Computed values

We ran PBEsol on HSE06 geometries on a Sc interstitial defect (Sc_i) in diamond cubic Si [Fd-3m] (charge +2, spin 1/2, about C3v symmetry, nucleus: Si with 4 Si at 2.34 to 2.48 Å and 1 Sc at 2.83 Å, 2.83 Å from the atom with the most spin, mean of 3 alike) (remark: the isotropic part lacks core polarization) and found that its Fermi-contact hyperfine coupling a for silicon-29 is -3.18 MHz and its A_dip(²⁹Si) (A∥ = A_iso + 2A_dip) is -6.04 MHz.